tetragonal ordered Mg0.5Zn0.5Se [P-4m2], Ca dopant on a Mg site, an ordered alloy by DD-RSH-CAM => d_min(Ca–Se), q = +2 2.76 Å, calcium displacement from the lattice site in the +2 charge state 1.92 Å, d_min(Ca–Se), q = 0 2.72 Å, calcium displacement from the lattice site in the 0 charge state 0.01 Å